Calculated properties

ordered Mg₀.₇₅Zn₀.₂₅O (Pmmm) (at 12 GPa) was studied in SCAN+rVV10, where its mean atomic volume equals 8.7 Å^3/atom. In₃Al₂AsSb₄ (R3m) (-1.5% biaxial strain in the (0001) plane) was studied in DFT (r2SCAN) (remark: without LO-TO splitting), where its maximum zone-center phonon frequency (no LO-TO splitting) equals 355 1/cm. IrRh₂Zn (I4/mmm) was studied in SevenNet-0 (machine-learned potential) (remark: doubtful: it relaxed to a cell whose proportions differ from the given one's by over 8%), where its frequency of the lowest Γ-point optical mode (negative values denote imaginary frequencies) equals 132.4 1/cm. Zr₃Mg (Pmmm) (on the lattice of Zr3Zn) was studied in hybrid DFT (HSE06), where its frequency of the lowest Γ-point optical mode (negative values denote imaginary frequencies) equals 116.2 1/cm.